First-principles data

bare TiN(111), ending in Ti, surface N atom (bonded to 6 Ti; 1.1 Å below the surface's top heavy atom; one of 12 alike)
functional: r2SCAN+rVV10
minimum N–Ti bond length: 2.06 angstrom
length of the longest nitrogen–titanium bond: 2.11 angstrom